DFT results

BaVN3 [Cmcm], at 16 GPa | r²SCAN | DOS near EF (about ±0.2 eV) 0.163 states/eV per atom